Calculated properties

DFT (r2SCAN) predicts that monoclinic Zn<sub>2</sub>SSe [Cm] has a theoretical widest gap near the Fermi level of 2.044 eV and a theoretical gap between filled and empty levels of 2.044 eV.